Calculated properties

Q: What does r²SCAN ΔSCF on r²SCAN+rVV10 geometries give for a B atom (bonded to 4 H, and to Si of the surface) of intact adsorbed BH3 on Si(111), with one H on each top Si atom (coverage 0.87 per nm²) (remark: its lab check passed, but had no case like this)?
A: The EB(B 1s) (adsorbate-free surface E_vac = 0, calibrated to one experimental line) is 192.94 eV.

Task: estimate the HSE06 ΔSCF on r²SCAN+rVV10 geometries result for a B atom (in B2H6; bonded to 4 H) of reacted B2H6 (rearranged) on (0001)-oriented wurtzite-phase ZnO, surface-hydroxylated to 5.6 bridging OH groups/nm² (coverage = 0.92/nm2) (remark: its lab check passed, but had no case like this; the slab has an unscreened polarization field; the slab's own field lowers the top's lines by roughly 0.2 eV against the substrate's; other products may be lower).
Answer: EB(B 1s) (adsorbate-free surface E_vac = 0, calibrated to one experimental line) 191.85 eV

Q: What does PBEsol ΔSCF on r²SCAN+rVV10 geometries give for a B atom (bonded to 3 F, and to O of the surface) of intact adsorbed BF3 on surface-hydroxylated m-ZrO₂(-111) (4.5 OH_br/nm²) (coverage = 0.75/nm2) (remark: its lab check passed, but had no case like this; a bond of the surface opens)?
A: The EB(B 1s) (adsorbate-free surface E_vac = 0, calibrated to one experimental line) is 198.96 eV.